Computed values

compound & space group & case & method & remark & result \\
\hline
one C atom replacing Si in the vicinity of the Al₂O₃/4H-SiC(0001) interface & - & 5.9 Å from interface 1 toward the 4H-SiC bulk, Si face (0001) of 4H-SiC in contact with Al₂O₃, C-coordinated site, CN = 4 & r2SCAN meta-GGA & one site in one model; the same calculation in HSE06 missed its lab check & U_eff (q = 0) 3.97 eV \\
a 6-atom Bi cluster on monolayer WS2 & - & lowest form found, unreacted with the surface & r2SCAN+rVV10 & this method missed its lab check & island binding energy per atom with respect to well-separated adatoms (> 0 if bound) 1.81 eV; ΔE for detaching one adatom to infinite separation on the surface 2.22 eV; E_b/n relative to isolated gas-phase atoms (positive = bound) 2.09 eV; energy to split into supported clusters of 4 and 2 atoms 1.40 eV; energy to split into supported clusters of 3 and 3 atoms 2.41 eV \\
B-Nb₂O₅ & - & K in an interstitial position (Kᵢ) & DD-RSH-CAM & a lower state may be missing; not converged with the cell's size; this method missed its lab check & (0/+1) CTL above the VBM 4.44 eV; (0/+1) CTL below the CBM 0.38 eV \\
Au(111) (clean surface) & - & ordered monolayer of the alkyne C14H26 (R-C≡CH → RCC* + ½ H2, R = dodecyl), Γ = 4.58 molecules nm⁻², 1/cell & optB88-vdW on rev-vdW-DF2 geometries & not checked against measurements; without the herringbone reconstruction & energy change per molecule on reaction of the gas with the uncoated surface (negative if energy is released) -1.09 eV \\
bare Ir(111) & - & ordered monolayer of the thiol C11H22S (R-SH → RS* + ½ H2, R = undec-10-enyl), 3.93 molecules per nm², 1 per cell & r2SCAN+rVV10 on rev-vdW-DF2 geometries & not checked against measurements & substrate workfunction (WF) before SAM deposition 5.63 eV \\
Mg-Nb co-doped m-ZrO₂ (P21/c), 6.25 cat% Mg and 12.5 cat% Nb & - & unstressed, disorder represented by a single Zr₂₆Nb₄Mg₂O₆₄ quasirandom cell & r2SCAN+rVV10 & - & mean Born effective charge on Nb atoms 6.16 e; mean Born effective charge on Zr atoms 5.33 e; mean Born effective charge on Mg atoms 2.43 e; mean Born effective charge on O atoms -2.63 e \\
baddeleyite-type HfO₂ & - & complex formed by Sn substituting for Hf and W substituting for Hf (Sn_{Hf}–W_{Hf}), charge +1, spin 1/2, about C1 symmetry, nucleus: W with 7 O at 1.93 to 2.21 Å, part of the defect and with the most spin & DD-PBE0 on HSE06 geometries & transition-metal guests' couplings missed their lab check; the orbital term is left out, and may be large; the isotropic part lacks core polarization & dipolar hyperfine constant T(¹⁸³W) (A∥ = A_iso + 2T) 37.6 MHz \\
amorphous oxide of In and Ga in the atomic ratio 1:1 & - & In atom (with a share of the trapped electrons; neighbours O at 2.07, 2.17, 2.48 and 2.62 Å; nearest metal In at 2.73 Å; 2.67 Å from the defect) at interstitial H (charge -1; as a hydroxyl; nearest metals Ga at 2.4 Å, Ga at 2.6 Å, Ga at 2.6 Å, In at 2.7 Å and In at 3.4 Å) & HSE06 on r2SCAN geometries & such values missed their lab check, which had only other elements; a learned potential made the glass; metals trap two of the electrons, and in HSE06 such forms are almost never as stable as charge +1 & quadrupole coupling constant C_Q of ¹¹⁵In -502 MHz; electric-field-gradient (EFG) asymmetry η 0.66 \\
β-Si₃N₄ & - & complex formed by Mg substituting for Si and Ti substituting for Si (Mg_{Si}–Ti_{Si}), charge -1, spin 1/2, about C1 symmetry, nucleus: Ti with 4 N at 1.77 to 1.91 Å, part of the defect, 4.59 Å from the atom with the most spin & HSE06 hybrid DFT & transition-metal guests' couplings missed their lab check & isotropic hyperfine parameter a for ⁴⁷Ti 0.09 MHz; ⁴⁷Ti anisotropic hyperfine coupling b (A∥ = a + 2b) -0.03 MHz \\
gaseous Bi(OMe)3 & - & name: trimethoxobismuth & binary-encounter-Bethe (BEB) theory on G0W0 levels//ωB97X-D3(BJ) & not checked against measurements & Maxwellian-averaged ionization rate coefficient at an electron temperature of 2 eV 4.4e-16 m³/s; Maxwellian-averaged ionization rate coefficient at an electron temperature of 3 eV 3.7e-15 m³/s; Maxwellian-averaged ionization rate coefficient at an electron temperature of 5 eV 2.4e-14 m³/s; Maxwellian-averaged ionization rate coefficient at an electron temperature of 10 eV 1.3e-13 m³/s \\
wurtzite AlN alloyed with Ca and Hf at 16.7% and 16.7% of the cation sites, respectively & - & (0001)-oriented film at -3% biaxial strain, single Al₃₂Ca₈Hf₈N₄₈ special quasirandom structure, lowest unconstrained polarization-switching path found for 48 formula units & HSE06 on r2SCAN+rVV10 geometries & - & calculated bandgap energy (at the transition state) 3.20 eV \\
NO adsorbed on the Rh(111) surface with 1.9 preadsorbed EtCp ligands per nm² & - & surface cell area 1.57 nm² & RPBE//rev-vdW-DF2 & the same calculation in rev-vdW-DF2 missed its lab check on clean surfaces & E_ads (negative if bound) -2.00 eV \\
RhSi & Pnma & solute W atoms, Δμ_i ≤ 0 and vacancy E_f ≥ 0 as the only bounds on the rich limits, no limits from other compounds & r2SCAN meta-GGA & not checked against measurements & equilibrium activation energy for diffusion by the interstitial mechanism, relative to its most stable site (Rh-rich limit) 3.72 eV; equilibrium activation energy for diffusion by the interstitial mechanism, relative to its most stable site (Si-rich limit) 4.83 eV \\
B out-diffusion at the Co/Si-terminated CoSi₂(110) surface & - & 1.2 boron atoms per square nanometer, reaching the best surface site from the best buried site no deeper than 2.15 Å & r2SCAN+rVV10 + harmonic transition-state theory on rescaled rev-vdW-DF2 geometries and vibrations & not checked against measurements; a host atom moved far off its site & log10 k (k in s⁻¹) at 200 °C 9.0; log10 k (k in s⁻¹) at 300 °C 9.7; log10 k (k in s⁻¹) at 400 °C 10.2 \\
rutile TiO2 with 1 Lu for Ti and 1 Ta for Ti in 16 formula units & - & lowest arrangement found, stress-free, space group Cm, the ideal rutile cell's axes a ≤ b & PBEsol on r2SCAN+rVV10 geometries & this method missed its lab check; the rutile cell can't hold a distortion that may lower it & optical dielectric constant along the a axis 6.96; optical dielectric constant along the b axis 6.96; electronic (ion-clamped) permittivity along c 8.21 \\
amorphous Si2N2O with 1.7 NH2, 3.4 OH and 3.4 NH per nm² & - & etch step (*NH)(*O)SiF2 + HF(g) → (*NH)SiF3 + *OH (HF breaking the Si-O back bond; once the site has reacted with 1 HF), at the Si that starts bonded to F at 1.58, F at 1.60, O at 1.62 and N at 1.68 Å, whose 1.62 Å bond breaks, 1.18 nm² cell & rev-vdW-DF2//r2SCAN+rVV10 & not checked against measurements; one patch of a glass that a learned potential made; one site of one small amorphous model; the surface is metastable, as it has a lower form & energy of adsorption before reaction (negative = favourable) -0.99 eV; net energy change from non-interacting reactants to product at the preferred site among those tested -0.74 eV \\
rutile GeO₂ & P4₂/mnm & Cd substituting for Ge (Cd_{Ge}), total magnetic moment 2 μB for q = 0 and 1 μB for q = -1 & HSE06 hybrid DFT & from an extrapolated curve; such barriers missed their lab check, and real ones can be far lower & classical electron trapping barrier from configuration-coordinate potential energy curves, defect charge 0 before capture 1.75 eV; height of the crossing point above the initial-state minimum in the configuration coordinate diagram, hole capture at q = -1 0.00 eV \\
reactant complex of the gas-phase abstraction Ni(tmeda)Cl2 + O → Ni(CH3N(CH3)CH2CHN(CH3)CH3)Cl2 + OH & - & triplet; tmeda: tetramethylethylenediamine & PW6B95-D3(BJ)//ωB97X-D3(BJ) & not checked against measurements & relative enthalpy ΔH at 298 K (isolated reactants taken as zero) -80.7 kJ/mol \\
amorphous phase of In-Ga-Zn-O with 1:3:6 cation stoichiometry & - & O atom (bonded to 3 Ga at 1.86 to 2.00 Å), pristine, quenched model 5 & r2SCAN with semicore states & such values missed their lab check; a learned potential made the glass & ¹⁷O C_Q 3.72 MHz \\
gaseous Ru(EtCp)Me & - & name: (ethylcyclopentadienyl)(methyl)ruthenium & binary-encounter-Bethe (BEB) theory on G0W0 levels//ωB97X-D3(BJ) & not checked against measurements & total electron ionization cross section at 50 eV 28.5 Å²; total electron ionization cross section at 70 eV 29.6 Å²; total electron ionization cross section at 100 eV 28.5 Å²; total electron ionization cross section at 200 eV 22.4 Å²; total electron ionization cross section at 500 eV 13.0 Å²; total electron ionization cross section at 1000 eV 7.88 Å² \\
reaction Ru(cymene)(chd)* → Ru(cymene)* + chd* on Ru(10-11) & - & chd: 1,3-cyclohexadiene, cymene: p-cymene & harmonic transition-state theory on RPBE//rev-vdW-DF2 & the path may rise further; only an estimate, as no saddle converged & log10(k_rev/s⁻¹) at 300 °C, per site at unit coverages -22.1; log10 of the reactive sticking probability at 300 °C -21.3 \\
Pr-doped m-Hf₀.₅Zr₀.₅O₂ (P21/c), 18.8 cat% Pr, with 4.69% compensating O vacancies & - & unstressed, disorder represented by a single Hf₁₃Zr₁₃Pr₆O₆₁ quasirandom cell & r2SCAN+rVV10 & - & ε_r^S (static, mean) 19.4; lowest eigenvalue of the clamped static dielectric tensor 16.7; intermediate principal static dielectric constant at constant strain 19.7; ε_max^S (static, largest principal value) 21.9 \\
amorphous oxide of In and Ga in the atomic ratio 2:1 & - & Ga atom (bonded to 5 O; 3.32 Å from the defect) at an O vacancy (charge 0; the missing O was bonded to 2 In and 1 Ga; nearest metals Ga at 1.5 Å, In at 1.9 Å, In at 2.4 Å, In at 3.2 Å and Ga at 3.3 Å) & LAK on r2SCAN geometries & such values missed their lab check; a learned potential made the glass & C_Q(⁷¹Ga) 6.4 MHz \\
amorphous In-Ga-Zn oxide (In:Ga:Zn = 3:1:1) & - & In atom (neighbours O at 2.05, 2.08, 2.09 and 2.22 Å; H at 2.02 Å; nearest metal Zn at 3.15 Å; 2.02 Å from the defect) at an O vacancy holding one H (charge +1; as H on metal; the missing O was bonded to 4 In; nearest metals In at 2.1 Å, In at 2.3 Å, In at 2.3 Å, In at 2.5 Å and In at 3.1 Å) & r2SCAN meta-GGA & such values missed their lab check, which had only other elements; a learned potential made the glass & quadrupole coupling constant C_Q of ¹¹⁵In -204 MHz; electric-field-gradient (EFG) asymmetry η 0.34 \\